With DFT (PBEsol), we obtain for monoclinic W₃MoGe₂Si₆ (space group Pm, No. 6) (+3% uniaxial strain along [010]) a computed energy band gap of 0.00 eV. Calculations on trigonal KCrS₂O₈ (space group P3̄, No. 147) with PBEsol+DMFT yield a computed energy band gap of 3.08 eV. With r2SCAN meta-GGA, we obtain for orthorhombic Mn₂Co₃PtNi₂ (space group Pmm2, No. 25) a computed energy band gap of 0.00 eV. With evGW@r2SCAN, we obtain for triclinic C₆H₄F₈N₂O₆ (space group P1̄, No. 2) (+1.6% biaxial strain in the (100) plane) a computed energy band gap of 10.49 eV. Calculations on rhombohedral CuGePS (space group R3m, No. 160) (+3% shear strain between [0001] and [1-100]) with HSE06 hybrid DFT (remark: doubtful) yield a computed energy band gap of 0.63 eV. With HSE06 hybrid DFT, we obtain for orthorhombic Mo₃Pd₅ (space group Pmm2, No. 25) a computed energy band gap of 0.00 eV. Calculations on TaNbN2 (space group Imm2) (-2% biaxial strain in the (001) plane) with HSE06@PBE yield a computed energy band gap of 0.75 eV. With TASK, we obtain for cubic NaAg₂AlF₆ (space group Fm3̄m, No. 225) (at 4.5 GPa) a computed energy band gap of 4.22 eV. Calculations on triclinic BaAg₂SnTeS₂Se (space group P1, No. 1) with r2SCAN meta-GGA yield a computed energy band gap of 0.77 eV. Calculations on orthorhombic SrV₂O₄ (space group Cmcm, No. 63) (on the lattice of CaV2O4) with r2SCAN meta-GGA yield a computed energy band gap of 0.00 eV. Calculations on cubic Hf₄GaO₈ (space group F4̄3m, No. 216) (-1% biaxial strain in the (001) plane) with vdW-DF3-opt2 yield a computed energy band gap of 0.00 eV. With HSE06 hybrid DFT, we obtain for Ta2V3W (space group R-3m) (-1% biaxial strain in the (11-20) plane) a computed energy band gap of 0.00 eV. Calculations on tetragonal CsBe₄As₃ (space group P4/mmm, No. 123) (+3% uniaxial strain along [001], other dimensions held) with B3PW91 yield a computed energy band gap of 1.54 eV. With DFT (PBEsol), we obtain for ZrTiSi2 (space group Pmm2) a computed energy band gap of 0.00 eV. Calculations on cubic La₂Zr₂Se₇ (space group Fd3̄m, No. 227) with HSE06 hybrid DFT yield a computed energy band gap of 1.70 eV. Calculations on trigonal FeC₆Ge₂N₆ (space group P3̄, No. 147) with PBEsol+DMFT (remark: doubtful: the cell's symmetry or starting geometry may have kept it from a lower structure) yield a computed energy band gap of 3.85 eV.